Calculated properties

Q: What does PET-MAD-S 1.6 (machine-learned potential) give for a neutral Cu antisite on the Zn site in ZnCu [R-3m, rhombohedral] (Cu-rich case, periodic cell with 32 atoms)?
A: The formation enthalpy is -0.17 eV.

Task: estimate the PBE+D3(BJ) result for a Sn-on-Ti substitution in MoTiS2Te2 [P3m1, trigonal] (1 out of 4).
Answer: a-axis length 3.403 Å, unit-cell parameter c 13.03 Å, ⟨d⟩ from the doped site to its 3 NNs 2.533 Å and lattice volume change on a per-atom basis 2.654 %

Task: estimate the PBE+D3(BJ) result for a Ti-on-Sb substitution (site 2 of 4) in Sb4S5Se [P1, triclinic] (1 out of 12).
Answer: substitution energy -2.30 eV

Task: estimate the PBEsol result for lithium iodate [P63, hexagonal].
Answer: a-axis length 5.399 Å, unit-cell parameter c 5.041 Å, density 4.746 g/cm³, average nearest-neighbour interatomic distance 1.896 Å and shortest interatomic contact 1.854 Å
Experiment gives it a = 5.48, c = 5.17 Å (E2_3) and a density of 4.48 g/cm³ (293 K).

Task: estimate the PBEsol result for the (101) surface of Ba3In2O6 [I4/mmm] (4.1 Å film).
Answer: average nearest-neighbour interatomic distance 2.227 Å, extent of the slab's atomic coordinates along the surface normal 3.483 Å and shortest interatomic contact 2.066 Å

Q: What does PBE+D3(BJ) give for a freestanding sheet of titanium(IV) sulfide [P-3m1, trigonal] (number of layers: 5)?
A: The cleavage energy Ecl is 0.57 J/m².

Task: estimate the r2SCAN+rVV10 result for a Nb-on-Ta substitution (site 2 of 2) in TaSi2C3 [P3m1, trigonal] (1 out of 8).
Answer: DOS within ~0.4 eV of EF 0.192 states/eV per atom

Q: What does PBEsol give for a (0 1 0)-oriented surface of Sn3Ge3SeS2Te3 [Cm, monoclinic] (18.6 Å thin film)?
A: The electron affinity (EA) is 4.10 eV.

Task: estimate the LAK result for Nb2Mo2Ge3Si5 [Amm2].
Answer: DOS within ~0.4 eV of EF 0.277 states/eV per atom

Task: estimate the rVV10 result for a freestanding sheet of Mo3W2S3Se7 [Cm, monoclinic] (layer number N = 1).
Answer: calculated electronic band gap 1.48 eV

Task: estimate the SCAN result for a sheet of Fe2AsPTe6.
Answer: highest spin moment of any atom 1.726 μB

Task: estimate the PBEsol result for a (1 0 0)-oriented surface of FeB-type hafnium monosilicide (10.2 Å thin film).
Answer: work function Φ 2.84 eV

Task: estimate the r2SCAN result for AlGa3P4 [Amm2, orthorhombic].
Answer: calculated electronic band gap 1.87 eV

Task: estimate the revPBE result for a neutral vacancy on the Sc sublattice (site 1 of 2) in InScN2 [P-3m1, trigonal] (36-atom supercell, referenced to the pure elements) (remark: doubtful: it includes the strain energy of another functional's geometry).
Answer: formation enthalpy 8.88 eV

Task: estimate the PBE+SOC result for a (0 0 1)-oriented surface of Ag2Mg [Immm, orthorhombic] (17.7 Å thin film).
Answer: DOS within ~0.2 eV of EF 0.300 states/eV per atom

Q: What does PBE give for the (010) surface of TiSi [Cmmm] (12.6 Å film)?
A: The DOS within ~0.2 eV of EF is 0.688 states/eV per atom.

Task: estimate the PBEsol result for the (111) surface of Co [Fm-3m] (14.0 Å film).
Answer: magnetic moment 1.65 Bohr magnetons per atom

Task: estimate the SCAN result for a Sn-on-Sb substitution in silver antimonate [Fd-3m, cubic] (1 out of 8) (remark: doubtful: it includes the strain energy of another functional's geometry).
Answer: substitution energy 0.79 eV

Task: estimate the PBEsol result for a Pb-on-In substitution in indium(III) nitride (1 out of 18).
Answer: substitution energy 1.72 eV

Q: What does PBE give for a neutral S antisite on the Se site (site 4 of 4) in Cd2SSe [Pm, monoclinic] (32-site supercell)?
A: The average displacement of first-nearest-neighbor atoms away from the defect site is -0.084 Å and the maximum host-atom displacement Δr_max is 0.098 Å.

Task: estimate the PBEsol result for the (11-20) surface of SbPbAsO6 [P312] (5.2 Å film).
Answer: VBM depth below vacuum 6.59 eV

Task: estimate the PET-OMat-S (machine-learned potential) result for a (11-20)-oriented surface of α-tantalum hemicarbide (6.2 Å thin film).
Answer: surface energy γ 3.31 J/m²

Task: estimate the PBEsol result for Ti2AlSi3 [Amm2].
Answer: V/N 14.4 Å^3/atom

Q: What does HSE06@PBE give for a (0 0 1)-oriented surface of SrTe2 [Pa-3, cubic] (4.0 Å thin film)?
A: The VBM depth below vacuum is 5.04 eV.

Q: What does rSCAN give for a freestanding sheet of GaAl5Te3Se3 (remark: doubtful: it includes the strain energy of another functional's geometry)?
A: The E_form is -0.64 eV per atom.

Task: estimate the HSE06 result for a freestanding sheet of PtSnZr2S8 [C2/m, monoclinic] (number of layers: 2).
Answer: VBM depth below vacuum 6.99 eV

Q: What does HSE06 give for a (11-20)-oriented surface of Cd2AsBr [P3m1, trigonal] (6.7 Å thin film)?
A: The electron affinity (EA) is 3.80 eV.

Task: estimate the LDA result for GaInSe2 [P63mc, hexagonal] (biaxially strained by -1.5% in the (0001) plane).
Answer: calculated largest eigenvalue gap in the neighborhood of the Fermi level 0.601 eV and calculated HOMO-LUMO gap 0.601 eV

Q: What does r2SCAN give for a Cu-on-Co substitution (next to 6 Co, 1 Ge and 6 Si) in Co4GeSi3 [R3, rhombohedral] (1 out of 16)?
A: The calculated HOMO-LUMO gap is 0.000 eV.

Task: estimate the PET-OMat-S+D3(BJ) (machine-learned potential) result for a neutral Ga-on-As antisite (site 1 of 2) in Ga3PAs2 [P3m1] (under +0.5% of biaxial strain in the (0001) plane ({111} on the underlying cubic axes), 24-atom cell, from the pure elements).
Answer: formation enthalpy 1.92 eV

Task: estimate the HSE06 result for a freestanding sheet of BiSnSbSe4 [R3m, rhombohedral] (layer number N = 1) (remark: doubtful).
Answer: electron affinity (EA) 4.93 eV

Task: estimate the LDA result for SnGeSSe [R3m, rhombohedral].
Answer: calculated minimum vertical band gap 0.367 eV